When the O_{S}-P_{S} associate in 2H-molybdenum disulfide (2H polytype, at the measured lattice, charge -1, C3v symmetry, atom: the defect's O, with 3 Mo as neighbours) is calculated with DFT (r2SCAN), the on-site IFC along the stiffest principal axis (rest of the lattice fixed) is 16.1 eV/Å², the middle eigenvalue of the on-site force-constant matrix with all other atoms held fixed is 12.8 eV/Å² and the self-force constant along the softest principal axis with the rest of the lattice frozen is 12.6 eV/Å².
When the Cᵢ-Fᵢ associate in 4H-silicon carbide (4H polytype, charge -2, Cs symmetry, atom: the defect's C, with 1 C and 3 Si as neighbours) is calculated with DFT (r2SCAN) (remark: further local modes may be missing), the on-site IFC along the stiffest principal axis (rest of the lattice fixed) is 46.9 eV/Å², the middle eigenvalue of the on-site force-constant matrix with all other atoms held fixed is 23.1 eV/Å² and the self-force constant along the softest principal axis with the rest of the lattice frozen is 14.6 eV/Å².
When N on O's site next to Sr on Hf's site in HfZrO4 [Pc] (polar orthorhombic phase, Hf and Zr in alternate (001) planes, charge +1, at a 3-fold site of O, C1 symmetry, atom: the defect's N, with 2 O, 1 Zr, 1 Sr and 1 Hf as neighbours) is calculated with DFT (r2SCAN), the on-site IFC along the stiffest principal axis (rest of the lattice fixed) is 28.2 eV/Å², the middle eigenvalue of the on-site force-constant matrix with all other atoms held fixed is 20.6 eV/Å² and the self-force constant along the softest principal axis with the rest of the lattice frozen is 10.7 eV/Å².
We ran DFT (r2SCAN) on the Cl_{Se}-Cl_{Se} associate in 2H-tungsten diselenide (2H polytype, at the measured lattice, charge -1, C2v but nearly D3h symmetry, atom: one of the defect's two Cl, with 3 W as neighbours) and found that its on-site IFC along the stiffest principal axis (rest of the lattice fixed) is 6.64 eV/Å², its middle eigenvalue of the on-site force-constant matrix with all other atoms held fixed is 5.42 eV/Å² and its self-force constant along the softest principal axis with the rest of the lattice frozen is 4.64 eV/Å².
We ran DFT (r2SCAN) on Be on In's site next to Mg on In's site in zinc-blende InP [F-43m] (charge 0, Cs symmetry, atom: the defect's Be, with 4 P as neighbours) (remark: the defect has a further local mode, which wasn't calculated; further local modes may be missing) and found that its on-site IFC along the stiffest principal axis (rest of the lattice fixed) is 9.05 eV/Å², its middle eigenvalue of the on-site force-constant matrix with all other atoms held fixed is 8.17 eV/Å² and its self-force constant along the softest principal axis with the rest of the lattice frozen is 3.24 eV/Å².
When Zr on Y's site next to interstitial O in cubic Y2O3 [Ia-3] (charge +1, C1 symmetry, atom: the defect's O, with 1 O, 1 Zr and 2 Y as neighbours) is calculated with DFT (r2SCAN), the on-site IFC along the stiffest principal axis (rest of the lattice fixed) is 27.7 eV/Å², the middle eigenvalue of the on-site force-constant matrix with all other atoms held fixed is 13.5 eV/Å² and the self-force constant along the softest principal axis with the rest of the lattice frozen is 4.86 eV/Å².
When the Vac_{O}-Hᵢ associate in A-type lanthanum oxide (charge +1, at a 6-fold site of O, D3d symmetry, atom: the defect's H, with 6 La and 6 O as neighbours) is calculated with DFT (r2SCAN) (remark: the H fills the vacancy), the on-site IFC along the stiffest principal axis (rest of the lattice fixed) is 2.23 eV/Å², the middle eigenvalue of the on-site force-constant matrix with all other atoms held fixed is 1.80 eV/Å², the self-force constant along the softest principal axis with the rest of the lattice frozen is 1.78 eV/Å² and the ΔZPE (H − D, harmonic approximation) is 39 meV.
When the P_{Si}-Vac_{Si} associate in tetragonal zirconium silicate [I4₁/amd, no. 141] (charge 0, Cs symmetry, atom: the defect's P, with 4 O as neighbours) is calculated with DFT (r2SCAN), the on-site IFC along the stiffest principal axis (rest of the lattice fixed) is 71.8 eV/Å², the middle eigenvalue of the on-site force-constant matrix with all other atoms held fixed is 60.2 eV/Å² and the self-force constant along the softest principal axis with the rest of the lattice frozen is 52.9 eV/Å².
When the C_{N}-Si_{Al} associate in aluminum nitride (charge +1, Cs symmetry, atom: the defect's C, with 1 Si and 3 Al as neighbours) is calculated with DFT (r2SCAN), the on-site IFC along the stiffest principal axis (rest of the lattice fixed) is 27.2 eV/Å², the middle eigenvalue of the on-site force-constant matrix with all other atoms held fixed is 15.4 eV/Å² and the self-force constant along the softest principal axis with the rest of the lattice frozen is 13.1 eV/Å².
We ran DFT (r2SCAN) on the Ti_{Hf}-Hᵢ associate in o-hafnium oxide [Pca2₁, no. 29] (charge +2, C1 symmetry, atom: the defect's H, with 1 O, 1 Ti and 1 Hf as neighbours) and found that its on-site IFC along the stiffest principal axis (rest of the lattice fixed) is 44.0 eV/Å², its middle eigenvalue of the on-site force-constant matrix with all other atoms held fixed is 3.38 eV/Å², its self-force constant along the softest principal axis with the rest of the lattice frozen is 2.13 eV/Å² and its ΔZPE (H − D, harmonic approximation) is 91 meV.
We ran DFT (r2SCAN) on the F_{O}-Y_{Hf} associate in zircon-type hafnium silicate (charge 0, Cs symmetry, atom: the defect's F, with 1 Si, 1 Y and 1 Hf as neighbours) and found that its on-site IFC along the stiffest principal axis (rest of the lattice fixed) is 29.6 eV/Å², its middle eigenvalue of the on-site force-constant matrix with all other atoms held fixed is 6.14 eV/Å² and its self-force constant along the softest principal axis with the rest of the lattice frozen is 3.14 eV/Å².
When the N_{O}-N_{O} associate in rutile tin dioxide (charge +2, C1 symmetry, atom: one of the defect's two N, with 1 N and 3 Sn as neighbours) is calculated with DFT (r2SCAN), the on-site IFC along the stiffest principal axis (rest of the lattice fixed) is 47.3 eV/Å², the middle eigenvalue of the on-site force-constant matrix with all other atoms held fixed is 14.0 eV/Å² and the self-force constant along the softest principal axis with the rest of the lattice frozen is 4.67 eV/Å².